First-principles data

With r2SCAN on r2SCAN+rVV10 geometries, we obtain for a freestanding HfO2 membrane with (100) faces and 6 cation layers, derived from the polar oIII polymorph (Pca2_1) (clean 1×2 slab, polar direction c, 1 V_O and 2 substitutional Al on Hf sites per 51 Å² cell, dopants in cation layer 2 (surface = 1)) (remark: the same calculation in r2SCAN+rVV10 missed its lab check; the doped film is only metastable; the doped film is only metastable with the dopants in the middle) a dopant segregation energy referenced to the central layers of the film (negative values favour segregation) of -0.400 eV per Al.

With r2SCAN+rVV10, we obtain for a free-standing (101) slab of tetragonal (P42/nmc) ZrO2 with 6 cation layers (indices referred to a 3.6 × 3.6 × 5.2 Å cell, clean surfaces, 2 Al substituting for Zr and 1 O vacancy per 45 Å² surface cell, dopants in the second cation layer from the surface) (remark: this method missed its lab check; the doped film is only metastable with the dopants in the middle) a dopant segregation energy referenced to the central layers of the film (negative values favour segregation) of -0.531 eV per Al.